With G0W0@ωB97X-D3(BJ)//ωB97X-D3(BJ), we obtain for gaseous CoCp(CO)(py) (name: carbonyl(cyclopentadienyl)(pyridine)cobalt) (remark: not checked against measurements; a ground state's spin is unsure) a negative of the energy of occupied level 37 relative to vacuum, counted from the highest, degenerate levels grouped of 21.2 eV, a negative of the energy of occupied level 38 relative to vacuum, counted from the highest, degenerate levels grouped of 21.6 eV, a negative of the energy of occupied level 39 relative to vacuum, counted from the highest, degenerate levels grouped of 24.8 eV, a negative of the energy of occupied level 40 relative to vacuum, counted from the highest, degenerate levels grouped of 25.9 eV, a negative of the energy of occupied level 41 relative to vacuum, counted from the highest, degenerate levels grouped of 26.1 eV and a negative of the energy of occupied level 42 relative to vacuum, counted from the highest, degenerate levels grouped of 29.8 eV.

With G0W0@ωB97X-D3(BJ)//ωB97X-D3(BJ), we obtain for gaseous Co(vtms)(CO)(NO) (name: carbonyl(nitrosyl)(vinyltrimethylsilane)cobalt) (remark: not checked against measurements; spin-contaminated) a negative of the energy of occupied level 37 relative to vacuum, counted from the highest, degenerate levels grouped of 24.4 eV, a negative of the energy of occupied level 38 relative to vacuum, counted from the highest, degenerate levels grouped of 34.9 eV and a negative of the energy of occupied level 39 relative to vacuum, counted from the highest, degenerate levels grouped of 35.7 eV.